DFT results

With DFT (PBEsol), we obtain for CdPtPd2 [P4/mmm] a C13 of 174.6 GPa, a C33 of 216.6 GPa, a C44 of 80.91 GPa, a ν_VRH of 0.382, a polycrystalline longitudinal elastic wave velocity vl of 4.242 km s⁻¹ and an aggregate shear-wave velocity VS of 1.856 km s⁻¹. Calculations on Mg3S2Te [P6_3mc] with DFT (r2SCAN) yield a C13 of 35.23 GPa, a C33 of 75.85 GPa, a C44 of 15.51 GPa, a ν_VRH of 0.342, a polycrystalline longitudinal elastic wave velocity vl of 5.099 km s⁻¹ and an aggregate shear-wave velocity VS of 2.499 km s⁻¹.